Simulation summary

Within r2SCAN+rVV10, monoclinic LaGa2I5 (P2_1/m, #11) is found to have a volume of 37.5 Å³ per atom.

Within r2SCAN meta-GGA, tetragonal LiHfSiAs (P4/nmm, #129) is found to have a volume of 16.4 Å³ per atom.

Within r2SCAN meta-GGA, rhombohedral KNaB2O4 (R32, #155) is found to have a volume of 12.7 Å³ per atom.

Within r2SCAN meta-GGA, triclinic Ti2SeS2 (P-1, #2) is found to have a volume of 18.7 Å³ per atom.

orthorhombic Sr(OCN)2 (Fdd2, #43) was studied in r2SCAN meta-GGA, where its volume equals 14.5 Å³ per atom.

Within DFT (PBE), orthorhombic Ni2PtGa3 (Cmmm, #65) is found to have a volume of 15.7 Å³ per atom.

Within DFT (PBE), orthorhombic BaNiPbSn3 (Cmcm, #63) is found to have a volume of 26.8 Å³ per atom.

Hf6OsBi2 (P-62m) was studied in r2SCAN meta-GGA, where its volume equals 21.9 Å³ per atom.

Within r2SCAN+rVV10, tetragonal SCl2 (sulfur dichloride) (P-42_1m, #113) is found to have a volume of 27.7 Å³ per atom.

orthorhombic NaAuIn2 (Cmcm, #63) was studied in r2SCAN+rVV10, where its volume equals 22.7 Å³ per atom.

orthorhombic Ta6NbAl (Pmm2, #25) was studied in r2SCAN meta-GGA, where its volume equals 17.9 Å³ per atom.

HfGeAs (P4/nmm) was studied in DFT (PBEsol), where its volume equals 18.0 Å³ per atom.